DFT results

crystal, space group, functional, remark, result
Co2AgSn4, "R-3m, rhombohedral", PET-OMat-S (machine-learned potential), -, "C44 34.06 GPa; Poisson's ratio from the Hill-averaged bulk and shear moduli 0.322; speed of sound (longitudinal, polycrystalline) 3.881 km/s; speed of sound (shear waves, polycrystal) 1.990 km/s; θD from elastic constants 243.7 K"
Fe2Sn, "P-3m1, trigonal", PET-OMat-S (machine-learned potential), -, "C44 27.14 GPa; Poisson's ratio from the Hill-averaged bulk and shear moduli 0.344; speed of sound (longitudinal, polycrystalline) 3.879 km/s; speed of sound (shear waves, polycrystal) 1.892 km/s; θD from elastic constants 260.0 K"
Nb3WFe2, "P4/mmm, tetragonal", MACE-MPA-0 (machine-learned potential), -, "C44 49.47 GPa; Poisson's ratio from the Hill-averaged bulk and shear moduli 0.357; speed of sound (longitudinal, polycrystalline) 5.408 km/s; speed of sound (shear waves, polycrystal) 2.552 km/s; θD from elastic constants 342.8 K"
Y2AuIr, Fm-3m, PBEsol, -, "C44 41.30 GPa; Poisson's ratio from the Hill-averaged bulk and shear moduli 0.352; speed of sound (longitudinal, polycrystalline) 3.892 km/s; speed of sound (shear waves, polycrystal) 1.860 km/s; θD from elastic constants 226.5 K"
ordered In0.25Ga0.375Al0.375Sb, "P3m1, trigonal", PET-OMat-S (machine-learned potential), -, "C44 19.96 GPa; Poisson's ratio from the Hill-averaged bulk and shear moduli 0.269; empirically estimated Vickers hardness 3.518 GPa; speed of sound (longitudinal, polycrystalline) 3.884 km/s; speed of sound (shear waves, polycrystal) 2.183 km/s; θD from elastic constants 228.5 K"
Ag9Cu, "P4/m, tetragonal", EAM (force field), -, "C44 50.93 GPa; Poisson's ratio from the Hill-averaged bulk and shear moduli 0.364; speed of sound (longitudinal, polycrystalline) 3.877 km/s; speed of sound (shear waves, polycrystal) 1.793 km/s; θD from elastic constants 235.4 K"
Hg3Zn3S4Se2, P3m1, PET-OMat-S+D3(BJ) (machine-learned potential), -, "C44 16.65 GPa; Poisson's ratio from the Hill-averaged bulk and shear moduli 0.353; speed of sound (longitudinal, polycrystalline) 3.663 km/s; speed of sound (shear waves, polycrystal) 1.746 km/s; θD from elastic constants 203.7 K"
ZrNi4Au4, "I4/mmm, tetragonal", PET-OMat-S (machine-learned potential), -, "C44 60.33 GPa; Poisson's ratio from the Hill-averaged bulk and shear moduli 0.363; speed of sound (longitudinal, polycrystalline) 4.091 km/s; speed of sound (shear waves, polycrystal) 1.898 km/s; θD from elastic constants 257.7 K"
In3CuAl3Ge2, "P-62m, hexagonal", MACE-MPA-0 (machine-learned potential), -, "C44 14.48 GPa; Poisson's ratio from the Hill-averaged bulk and shear moduli 0.430; speed of sound (longitudinal, polycrystalline) 3.413 km/s; speed of sound (shear waves, polycrystal) 1.198 km/s; θD from elastic constants 149.0 K"
MgBeMn4Se6, "P3m1, trigonal", SevenNet-0 (machine-learned potential), -, "C44 14.04 GPa; Poisson's ratio from the Hill-averaged bulk and shear moduli 0.357; speed of sound (longitudinal, polycrystalline) 4.151 km/s; speed of sound (shear waves, polycrystal) 1.959 km/s; θD from elastic constants 225.1 K"
LiRuPb2O6, "R3, rhombohedral", MACE-MPA-0 (machine-learned potential), doubtful: it relaxed to a cell whose proportions differ from the given one's by over 8%, "C44 23.01 GPa; Poisson's ratio from the Hill-averaged bulk and shear moduli 0.229; speed of sound (longitudinal, polycrystalline) 3.139 km/s; speed of sound (shear waves, polycrystal) 1.860 km/s; θD from elastic constants 254.0 K"
ordered CdS0.25Se0.5Te0.25, "P-4m2, tetragonal", PET-OMAD-S+D3(BJ) (machine-learned potential), -, "C44 20.02 GPa; Poisson's ratio from the Hill-averaged bulk and shear moduli 0.382; speed of sound (longitudinal, polycrystalline) 3.583 km/s; speed of sound (shear waves, polycrystal) 1.566 km/s; θD from elastic constants 174.0 K"